compound, method, interface energy [J/m²]
Ni2In/InAlP2 (001) metal-semiconductor junction, DFT-r2SCAN, 0.31
Co on GaN(0001), DFT-r2SCAN, 2.28
TaN/InAlP2 (110) metal-semiconductor junction, DFT-r2SCAN, 0.65
Yb3Si5/InGaP2 (001) metal-semiconductor junction, DFT-r2SCAN, -0.41
K/InAlAs2 (001) metal-semiconductor junction, DFT-r2SCAN, -0.26
VN/BAs (001) metal-semiconductor junction, DFT-r2SCAN, 1.43